Simulation summary

formula & system & theory & remark & thermochemical threshold energy at 0 K [eV] \\
\hline
gas-phase ion-pair formation e⁻ + Ni(EtCp)F → Ni(EtCp)⁺ + F⁻ + e⁻ & - & PBE0-D3(BJ)//ωB97X-D3(BJ) & not checked against measurements; a ground state's spin is unsure & 8.52 \\
the gas-phase dissociative ionization e⁻ + TeI → Te + I⁺ + 2 e⁻ & - & B2GP-PLYP-D3(BJ)//ωB97X-D3(BJ) & not checked against measurements & 12.05 \\
gas-phase DEA reaction MnBr(CO) + e⁻ → Mn(CO) + Br⁻ & - & CCSD(T)//ωB97X-D3(BJ) & not checked against measurements; spin-contaminated; a ligand is only loosely held, with no true bond & -0.01 \\
the gas-phase dissociative electron attachment e⁻ + PO2I → POI⁻ + O & - & PBE0-D3(BJ)//ωB97X-D3(BJ) & not checked against measurements & 3.12 \\
ion-pair production in the gas phase (e + Mo(CO)(PH3) → PH3⁺ + Mo(CO)⁻ + e) & - & r2SCAN-D4//ωB97X-D3(BJ) & not checked against measurements; a ground state's spin is unsure; the neutral has a lower form & 10.06 \\
the gas-phase dissociative ionization e⁻ + Co(CO)3(NO) → Co(CO)3 + NO⁺ + 2 e⁻ & - & ωB97M-V//ωB97X-D3(BJ) & not checked against measurements; spin-contaminated & 10.92 \\
electron-induced heterolytic cleavage ZrCl3(NSi2H6) → ZrCl2(NSi2H6)⁺ + Cl⁻ with isomerization of the cation in the gas phase & - & PBE0-D3(BJ)//ωB97X-D3(BJ) & not checked against measurements & 7.82 \\
gas-phase ion-pair formation e⁻ + Al(CH2Ph)Cl2 → Al(CH2Ph)Cl⁺ (rearranged) + Cl⁻ + e⁻ & - & ωB97M-V//ωB97X-D3(BJ) & not checked against measurements & 7.84 \\
electron-impact cracking of SiBr2I2 gas to SiBrI2⁺ + Br + 2e⁻ & - & ωB97M-V//ωB97X-D3(BJ) & not checked against measurements & 10.94 \\
the gas-phase ion-pair formation e⁻ + RhCp(CO)(PF3) → RhCp(PF3)⁻ + CO⁺ + e⁻ & - & PBE0-D3(BJ)//ωB97X-D3(BJ) & not checked against measurements & 14.76 \\
dissociative ionization of gaseous Sc(SiH3)Cl2 into Sc(SiH3)Cl + Cl⁺ + 2 e⁻ by electron impact & - & PBE0-D3(BJ)//ωB97X-D3(BJ) & not checked against measurements & 18.17 \\
gas-phase ion-pair formation e⁻ + InMe(NMe3) → In(NMe3)⁺ + CH3⁻ + e⁻ & - & PBE0-D3(BJ)//ωB97X-D3(BJ) & not checked against measurements & 7.04 \\
gas-phase dissociative attachment (e + Nb(NH2)5 → NH2⁻ + Nb(NH2)4) & - & ωB97M-V//ωB97X-D3(BJ) & not checked against measurements & 2.02 \\
the gas-phase ion-pair formation e⁻ + CF3OCF=CF2 → CF3O⁻ + C2F3⁺ + e⁻ & parent molecule: perfluoro(methyl vinyl ether) & ωB97M-V//ωB97X-D3(BJ) & not checked against measurements; a ground state's spin is unsure & 10.24 \\
gas-phase dissociative ionization e⁻ + RhCp(CO)(NMe3) → Rh(CO)(NMe3) + Cp⁺ + 2 e⁻ & - & PBE0-D3(BJ)//ωB97X-D3(BJ) & not checked against measurements & 11.20 \\
gas-phase ion-pair formation e⁻ + BCl2(NHMe) → BCl(NHMe)⁺ + Cl⁻ + e⁻ & - & PBE0-D3(BJ)//ωB97X-D3(BJ) & not checked against measurements & 8.29 \\
gas-phase dissociative electron attachment e⁻ + SiCpCl2 → SiCpCl⁻ (rearranged) + Cl & - & ωB97M-V//ωB97X-D3(BJ) & not checked against measurements & 2.02 \\
gas-phase dissociative electron attachment e⁻ + MeCHO → CH2CHO⁻ + H & parent molecule: acetaldehyde & ωB97M-V//ωB97X-D3(BJ) & not checked against measurements & 2.25 \\
the gas-phase dissociative ionization e⁻ + C2H3 → CH2C + H⁺ + 2 e⁻ & parent molecule: vinyl radical & ωB97M-V//ωB97X-D3(BJ) & not checked against measurements & 16.69 \\
gas-phase DEA reaction SeCl(SH) + e⁻ → Se(SH) + Cl⁻ & - & B2GP-PLYP-D3(BJ)//ωB97X-D3(BJ) & not checked against measurements & -1.20 \\
the gas-phase dissociative electron attachment e⁻ + tBuF → CH3CF(CH2)CH3⁻ (as loosely held pieces) + H & parent molecule: tert-butyl fluoride & CCSD(T)//ωB97X-D3(BJ) & not checked against measurements & 2.48 \\
electron-impact cracking of SiCl3(OSiH3) gas to SiCl2(OSiH3)⁺ + Cl + 2e⁻ & - & r2SCAN-D4//ωB97X-D3(BJ) & not checked against measurements & 12.11 \\
Cl atom elimination from OsCl4 upon gas-phase electron capture to leave the OsCl3⁻ anion & - & r2SCAN-D4//ωB97X-D3(BJ) & not checked against measurements; a ground state's spin is unsure & 0.34 \\
gas-phase dissociative ionization e⁻ + Ru(allyl)I(CO)2 → RuI(CO)2 + allyl⁺ + 2 e⁻ & - & ωB97M-V//ωB97X-D3(BJ) & not checked against measurements & 10.47 \\